baddeleyite-type hafnium dioxide, H replacing O, threefold O site, charge -1, H relaxed off the site
functional: DFT (r2SCAN)
d(H–Hf) for the nearest Hf atom among the neighbours of H and of its original site: 2.02 Å
H–Hf bond-stretching force constant (closest Hf atom among the neighbours of H and of its original site): 2.6 eV/Å²
interatomic distance from H to its 2nd nearest Hf among the neighbours of H and of its original site: 2.12 Å
H–Hf bond-stretching force constant k (2nd closest Hf among the neighbours of H and of its original site): 1.4 eV/Å²
H–Hf distance for the 3rd nearest Hf atom among the neighbors of H and of its initial site: 2.13 Å
radial force constant for the 3rd shortest H–Hf contact (counting Hf atoms neighbouring H or its unrelaxed site): 0.6 eV/Å²